1. SrPbTi2O6 (Pmm2), on the lattice of CaPbTi2O6: HSE06 theoretical VBM–CBM gap 3.92 eV; vs experiment: Pb0.5Sr0.5TiO3 (alloy): optical gap 3.55 eV (film)
2. Hf2PdAl3 (R-3m): LDA theoretical VBM–CBM gap 0.00 eV
3. Ga2Cr (P6/mmm, #191): OFR2 theoretical VBM–CBM gap 0.00 eV
4. Ti5Pt3 (P4/mmm): PBEsol theoretical VBM–CBM gap 0.00 eV
5. ScSb2 (I4/mcm, #140): HSEsol theoretical VBM–CBM gap 0.00 eV
6. ordered RhIn0.2Al0.8 (P4/mmm, #123): HSE06 theoretical VBM–CBM gap 0.00 eV
7. LaEuPo2 (P4/mmm), +0.75% shear strain between [001] and [100]: HSEsol theoretical VBM–CBM gap 0.00 eV
8. mercurous fluoride (I4/mmm, #139): LDA theoretical VBM–CBM gap 1.73 eV
9. SrN3Cl (P21/m): DD-r2SCANH theoretical VBM–CBM gap 7.16 eV
10. InGa3P3Bi (R3m, #160): HSE12s theoretical VBM–CBM gap 0.00 eV
11. Ir2RuW (Amm2, #38): HSE03+SOC theoretical VBM–CBM gap 0.00 eV
12. Ga3Pt3Zr2Hf (Amm2, #38): HSE06 theoretical VBM–CBM gap 0.00 eV